Simulation summary

Calculations on an ordered monolayer of the silanetriol C2H8O3Si (O-H* + R-Si(OH)3 → O-Si(OH)2R* + H2O, R = ethyl) on low-cristobalite SiO2(101) with single (non-geminal) silanols at an areal density of 4.9 nm⁻² (2.45 molecules/nm², 1 per cell) with r2SCAN+rVV10 on rev-vdW-DF2 geometries (remark: this kind of calculation missed its lab check; such changes were mostly too negative; the silanes aren't cross-linked) yield a coating-induced work function change Δφ from the vacuum level shift under flat-band conditions of 0.02 eV.
Calculations on GaAs:Si (F-43m, [Si] = 1.4×10²¹ cm⁻³, 6.25% of the As sublattice) (regularly spaced neutral dopants, constrained to the pristine r2SCAN cell, no SO coupling) with r2SCAN meta-GGA (remark: not checked against measurements) yield an rms hole–defect scattering matrix element of the dopant multiplied by supercell volume Ω, for q = 0.78 Å⁻¹ at 0.29 eV from the valence band maximum of 84 eV Å³.